cubic ordered NaI₀.₇₅Br₀.₂₅ (Pm3̄m, No. 221) | TPSS | mixing enthalpy with respect to Fm3̄m NaI and Fm3̄m NaBr: 11.60 meV/atom